Simulation summary

amorphous HfO2 with 6.7 OH per nm², recoil ejection of O from the surface, kick along the outward normal to the O atom, which has 3 O-Hf bonds to the surface and lies 3.17 Å below the highest atom, 1.19 nm² cell at 0 K, one trajectory after a recoil of 12.65 eV by r²SCAN molecular dynamics (remark: a learned potential made the glass) -> greatest force pulling the O back 5.59 eV/Å, rise of the O at the greatest force 0.98 Å, angle of its flight from the normal (as the O comes clear) 26 degrees, kinetic energy of its lateral motion (as the O comes clear) 0.46 eV, kinetic energy of the slab (as the O comes clear) 0.55 eV, largest displacement in the slab (as the O comes clear) 0.50 Å
rearranged form of fluorinated wurtzite ZnO(10-10), with F, recoil ejection of O from the surface, kick along the outward normal to the O atom, which has 4 O-Zn bonds to the surface and lies 1.75 Å below the highest atom, 1.34 nm² cell at 0 K, one trajectory after a recoil of 7.915 eV by r²SCAN molecular dynamics -> greatest force pulling the O back 4.28 eV/Å, rise of the O at the greatest force 1.51 Å, angle of its flight from the normal (as the O comes clear) 24 degrees, kinetic energy of its lateral motion (as the O comes clear) 0.07 eV, kinetic energy of the slab (as the O comes clear) 0.57 eV, largest displacement in the slab (as the O comes clear) 0.52 Å
fluorinated α-phase Al₂O₃(0001), 15.3 bridging fluorine atoms per square nanometre, recoil ejection of O from the surface, 25° off-normal (outward) kick at a random open azimuth to the O with 4 O-Al bonds to the surface, height 2.07 Å below the highest atom, 20.51 eV, one trajectory, 1.37 nm² cell, 0 K by r²SCAN molecular dynamics -> greatest force pulling the O back 13.88 eV/Å, rise of the O at the greatest force 1.18 Å, angle of its flight from the normal (as the O comes clear) 10 degrees, kinetic energy of its lateral motion (as the O comes clear) 0.02 eV, kinetic energy of the slab (as the O comes clear) 5.28 eV, largest displacement in the slab (as the O comes clear) 0.46 Å